Computed values

Compound	Space group	System	Method	Remark	Result
V4W3Cr	P4/mmm	(110) surface, 4.3 Å film	HSE06 hybrid DFT	-	workfunction 4.77 eV
Y2CoNiO6	R-3	neutral Co vacancy, 40-atom cell	DFT (PBEsol)	doubtful: the moment doesn't fit the electron count, so bands are partly filled on this k-mesh	D(E) averaged from about 0.4 eV below to about 0.4 eV above EF 0.407 states/eV per atom; spin polarisation of the electronic states near the Fermi level -25.49 %; total spin magnetic moment of the cell 4.559 μB; largest local spin magnetic moment μ_spin 0.873 μB
trigonal Zn₄SeTe₃	P3m1, #156	neutral vacant zinc site (site 3 of 4), 32-atom simulation cell, with respect to the elemental phases	r2SCAN meta-GGA	doubtful	E_f 2.44 eV
monoclinic Fe-Co-Pt compound Fe₂Co₃Pt₂	C2/m, #12	-	PET-OMat-S (machine-learned potential)	-	arithmetic mean of the Voigt and Reuss shear moduli 129.2 GPa; VRH Young's modulus 293.2 GPa; Hill-averaged Poisson ratio 0.134; longitudinal wave speed cL in a polycrystal 4.734 km s⁻¹; transverse elastic wave velocity in the polycrystal 3.077 km s⁻¹; elastic-constant Debye temperature TD 441.4 K